ordered Mg0.5Zn0.5Cl2 (C2/m), freestanding sheet, 2-layer slab by PBEsol+D3 => electron affinity 3.5 eV
NbO4Y (P21), (0 0 1) surface plane, d_slab = 15.8 Å by PBE0@PBE => electron affinity 0.6 eV
2H-Te2W, freestanding sheet, 4-layer slab by GGA-PBEsol => electron affinity 3.8 eV
HgSe, (110)-oriented film, approximately 9 Å thick by r²SCAN => electron affinity 4.7 eV
F2N2SiZr, (010)-oriented film, ~7 Å thick, indexed on the ordered crystal's axes, outermost F replaced by H by GGA-PBEsol => electron affinity 3.1 eV
tetragonal perovskite HfO3Sr, (1 0 0) surface plane, d_slab = 11.4 Å by GGA-PBEsol => electron affinity 2.1 eV
AlBN2 (P3m1), (11-20) surface plane, d_slab = 4.3 Å by LDA => electron affinity 3.4 eV
γ-F2Sn, (0 0 1) surface plane, d_slab = 12.4 Å by rSCAN => electron affinity 2.2 eV
ordered GaTe0.5Se0.5 (R3m), freestanding sheet, 1 monolayer by LDA (remark: doubtful) => electron affinity 4.2 eV
STe2Zn3 (P3m1), (11-20) surface plane, d_slab = 6.2 Å by rSCAN => electron affinity 3.7 eV
AgBP2S6 (C2), freestanding sheet, 2-layer slab by HSE06@PBE => electron affinity 4.2 eV
CSi3 (P3m1), (11-20) surface, 8.4 Å film by LDA => electron affinity 4.7 eV